Calculated properties

[r2SCAN meta-GGA] ordered ZnS0.25Te0.75 (#38), neutral sulfur vacancy (V_S), 32-atom cell, μi = μi(pure element): energy of formation = 3.88 eV
[HSE06 hybrid DFT] SrMoNiP2 (I-4m2), neutral Ni interstitial, 25-atom cell, from the pure elements (remark: doubtful: it includes the strain energy of another functional's geometry): energy of formation = 1.19 eV
[MACE-MPA-0 (machine-learned potential)] Sr3Ta4O12 (#204), neutral oxygen self-interstitial (O_i), 38-atom cell, μi = μi(pure element): energy of formation = -2.47 eV
[PET-OMat-S (machine-learned potential)] Pd8Si2P (P-1), neutral Pd-on-Si antisite, 33-atom cell, from the pure elements: energy of formation = 2.70 eV
[vdW-DF3-opt2] Si11C (#115), neutral copper in an interstitial position (Cu_i), Si-rich case, periodic cell with 48 atoms (remark: doubtful: it includes the strain energy of another functional's geometry): energy of formation = 1.62 eV
[PET-MAD-S 1.6 (machine-learned potential)] YCu2Ga2 (#129), neutral gallium vacancy (V_Ga) (5-fold site), 30-atom cell, μi = μi(pure element): energy of formation = 1.98 eV
[AM05] CaInAlF6 (P312), neutral H interstitial, 27-atom cell, from the pure elements (remark: doubtful: it includes the strain energy of another functional's geometry): energy of formation = 1.72 eV
[DFT (PBEsol)] Co13Ni3 (Amm2), neutral Co-on-Ni antisite (next to 9 Co and 3 Ni), 32-atom cell, Ni-rich: energy of formation = 0.01 eV